First-principles data

Cd2PCl, sheet, +2.4% uniaxial strain in its plane, at right angles to a shortest lattice vector, other dimensions held | HSEsol (remark: doubtful) | IP 5.06 eV